Simulation summary

Q: What does revTPSS give for chromium manganese arsenide (CrMnAs) (P4/nmm, No. 129) (remark: doubtful)?
A: The volume is 13.8 Å³/atom.

Task: estimate the PET-MAD-S 1.6 (machine-learned potential) result for BaPbPCl (R3m, No. 160).
Answer: shear modulus (Hill average) 11.09 GPa, Young's modulus (Hill average) 27.68 GPa, elastic constant C11 49.32 GPa, elastic constant C12 13.27 GPa, elastic constant C13 9.17 GPa and elastic constant C33 19.90 GPa